Computed values

Compound & Case & Method & Remark & Result \\
\hline
α-cristobalite SiO2(101) with 4.9 single silanols per nm² & band of the symmetric C-H stretch of CH3 bonded to C (2 modes per cell) at the reacting site after the step O-SiMe3* + AlMe2(OiPr) → O-AlMe(OiPr)* + SiMe4 (earlier: SiMe3(NMe2) binds at O-H and loses NMe2 as HNMe2), 1.6 nm² cell & rev-vdW-DF2 & such values missed their lab check in r2SCAN+rVV10; the product may have lower forms & intensity-weighted average harmonic wavenumber 2937 1/cm \\
β-Si$_3$N$_4$(0001) with 6.0 NH$_2$/nm² and 6.0 NH/nm² & band of the symmetric N-H stretch of weakly hydrogen-bonded NH2 bonded to Si (one mode per cell) at the reacting site after the step N-H* + N-Hf(NH2)3* → (N)2Hf(NH2)2* + NH3 (earlier: HfCl4 binds at N-H and loses Cl as HCl, then NH3 replaces the grafted group's Cl with NH2, releasing HCl (three times)), simulation cell of 1.5 nm² & GGA-PBEsol & such values missed their lab check in r2SCAN+rVV10; the product may have lower forms & harmonic frequency ω 3397 1/cm \\